LuYSrF8 (No. 12)
functional: PET-MAD-S 1.6 (machine-learned potential)
elastic Debye temperature: 344.3 K

SnNiLa2 (No. 62)
functional: DFT (PBEsol)
elastic Debye temperature: 204.9 K

CrScO4 (No. 63)
functional: MACE-MPA-0 (machine-learned potential)
elastic Debye temperature: 475.2 K

MnZn6 (Cmmm)
functional: MACE-MPA-0 (machine-learned potential)
elastic Debye temperature: 308.4 K

niobium diarsenide (NbAs2) (No. 12), starting from the C2 structure
functional: DFT (PBEsol)
elastic Debye temperature: 453.4 K

Al5Pt2Ti (No. 10)
functional: DFT (PBEsol)
elastic Debye temperature: 349.8 K

AlAgSiSe4 (No. 82)
functional: DFT (PBEsol)
elastic Debye temperature: 240.4 K

InK2 (No. 191)
functional: AM05
elastic Debye temperature: 123.9 K

Ag2ClI (P3m1)
functional: DFT (PBEsol)
elastic Debye temperature: 99.28 K

Zn2SrRb2S4 (No. 12), same cell size and shape as Cs2SrZn2S4
functional: DFT (PBEsol)
elastic Debye temperature: 205.3 K

Nb12Li7N24 (No. 2)
functional: r2SCAN meta-GGA
elastic Debye temperature: 434.4 K

bridgmanite (magnesium metasilicate)
functional: r2SCAN meta-GGA
elastic Debye temperature: 1080 K
observed: Debye temperature = 1090 K (perovskite, from elastic constants, low-temperature value, sound velocities)

Pd7Au3 (No. 12)
functional: DFT (PBEsol)
elastic Debye temperature: 251.4 K

CaSn2S3 (P-3m1)
functional: DFT (PBEsol)
elastic Debye temperature: 320.0 K

La4Au3Pb (Pmm2)
functional: DFT (PBEsol)
elastic Debye temperature: 134.7 K

ZnAg2Br2I2 (No. 1)
functional: HSE06 hybrid DFT
elastic Debye temperature: 114.2 K

GaYO3 (No. 74)
functional: DFT (PBEsol)
elastic Debye temperature: 481.4 K

ScK2H5 (No. 123)
functional: DFT (PBEsol)
elastic Debye temperature: 318.0 K

AuSn (P4/mmm)
functional: DFT (PBEsol)
elastic Debye temperature: 85.46 K

Cu2AuFrS2 (No. 12)
functional: DFT (PBEsol)
elastic Debye temperature: 130.2 K

ordered CdSe0.2Te0.8 (No. 119)
functional: r2SCAN meta-GGA
elastic Debye temperature: 164.2 K

D022 vanadium trialuminide
functional: r2SCAN meta-GGA
elastic Debye temperature: 730.0 K

InPS2Se2 (P1)
functional: rev-vdW-DF2
elastic Debye temperature: 200.4 K

InPt3 (No. 139)
functional: DFT (PBEsol)
elastic Debye temperature: 234.7 K
observed: InPt3 (Cu3Au type, Pm-3m): Debye temperature = 272 K (calorimetric, extrapolated to 0 K)